HSE06 gives Cu3ScSe3 (space group #148) a calculated bandgap energy of 1.68 eV.